Calculated properties

Hf$_5$Bi$_4$ in I4/m, No. 87, neutral Hf vacancy (13-fold site), supercell size: 27 atoms
functional: r2SCAN
mean radial displacement of the defect's first coordination shell (positive outward): -0.037 Å
max. displacement of host atoms: 0.246 Å

TiPt$_2$(010) surface in Immm, No. 71, 11.3 Å thick layer
functional: r2SCAN
work function: 4.53 eV

Zr$_7$TiN$_8$ in P4/mmm, No. 123, neutral N vacancy (site 3 of 4), 32-atom supercell, referenced to the pure elements
functional: HSE06
remark: doubtful: it includes the strain energy of another functional's geometry
defect formation energy: 3.01 eV

orthorhombic copper germanium selenide, Se-site Si (next to 2 Cu and 2 Ge), 1 in every 15 substituted
functional: HSE06
energy of substitution: 1.85 eV

TiV$_2$Mo(110) surface in F$\bar{4}$3m, No. 216, 4.3 Å thick layer
functional: HSE06
calculated energy band gap: 0.00 eV

Cu$_2$C$_3$S$_3$ in P$\bar{1}$, No. 2
functional: PBEsol+DMFT
largest local d moment surviving at long times in the paramagnet: 0.031 μB
instantaneous d-shell moment (maximum over sites): 0.466 μB

SrCa2WN4 in Pmn21, K substituting for Sr, 1 in 4
functional: HSE06
remark: doubtful: it includes the strain energy of another functional's geometry
energy of substitution: 3.65 eV

FeCo4Pt5 in Pmmm, (110) surface, 8.6 Å film
functional: MACE-MPA-0 (machine-learned potential)
surface energy σ: 1.79 J/m^2

Ag$_2$CdZn$_3$Ga$_2$S$_8$ in P1, No. 1, S-site Cl (site 2 of 8), 1 in every 16 substituted
functional: PBEsol
calculated largest energy gap near the Fermi level: 1.020 eV
calculated HOMO-LUMO gap: 0.000 eV

W$_3$Mo$_3$RuIr in R3, No. 146, Ir-site Pt, 1 in every 4 substituted
functional: HSE06
density of states N(E) averaged over approximately E$_F$ ± 0.4 eV: 0.771 states/eV per atom

LaTa$_2$Ge$_2$C in P4/mmm, No. 123
functional: PBEsol
V/N: 17.8 A^3/atom

MgZn$_6$Se$_5$Te$_2$ in R3m, No. 160, neutral Se vacancy (site 4 of 5), supercell size: 42 atoms
functional: HSE06
calculated largest energy gap near the Fermi level: 1.393 eV
calculated HOMO-LUMO gap: 1.393 eV

Ra2Sn in Fm-3m, (110) surface, 9.0 Å film
functional: PBEsol
remark: doubtful
density of states N(E) averaged over approximately E$_F$ ± 0.2 eV: 0.565 states/eV per atom

Cs2TaBr2I4 in C2/m, Ba substituting for Cs, 1 in 8
functional: WC
density of states N(E) averaged over approximately E$_F$ ± 0.4 eV: 0.777 states/eV per atom

Sn$_3$ZnO$_4$ in Amm2, No. 38, Zn-site Ga (site 1 of 2), 1 in every 4 substituted
functional: r2SCAN+rVV10
net spin magnetisation per cell: 1 μB
highest spin moment of any atom: 0.159 μB

V$_3$SnO$_8$ in P2, No. 3
functional: r2SCAN+D3(BJ)
density of states N(E) averaged over approximately E$_F$ ± 0.4 eV: 0.253 states/eV per atom
spin polarisation in the vicinity of the Fermi level: 99.76 %
highest spin moment of any atom: 0.993 μB